First-principles data

Calculations on BaRuP (P4/nmm) with PBEsol (remark: without LO-TO splitting) yield a top zone-centre optical mode of 370 cm-1.
Calculations on Ra3SrS4 (Cmmm) with PET-MAD-S 1.6 (machine-learned potential) yield a Voigt–Reuss–Hill shear modulus of 26.42 GPa, a Hill Young's modulus EH of 67.09 GPa, a Poisson's ratio (Hill) of 0.270, a longitudinal wave velocity of the polycrystalline aggregate of 3.900 km s⁻¹, an aggregate shear-wave velocity VS of 2.190 km s⁻¹ and a Debye temperature from elastic constants of 224.7 K.
With PET-MAD-S 1.6 (machine-learned potential), we obtain for Ag4Au2TaNbS8 (P-4m2) a V/N of 27.4 Å³ per atom.
Calculations on MgSc4Zr (P4/mmm) with MACE-MPA-0 (machine-learned potential) yield a Voigt–Reuss–Hill shear modulus of 29.05 GPa, a Hill Young's modulus EH of 72.41 GPa, an elastic stiffness coefficient c11 of 106.1 GPa, an elastic stiffness coefficient c12 of 2.20 GPa, an elastic stiffness coefficient c13 of 39.00 GPa and an elastic stiffness coefficient c33 of 57.45 GPa.
Calculations on LaZnAs (P63/mmc) with optB88-vdW yield a V/N of 23.3 Å³ per atom.
With r2SCAN, we obtain for Sc4GeO8 (C2/m) a formation energy from the elements of -3.29 eV/atom.
With PBEsol, we obtain for Ba2AsCl (R-3m) a V/N of 35.1 Å³ per atom.
With HSE06, we obtain for MoPt3 (P63/mmc) a DOS within ~0.4 eV of EF of 0.507 states/eV per atom.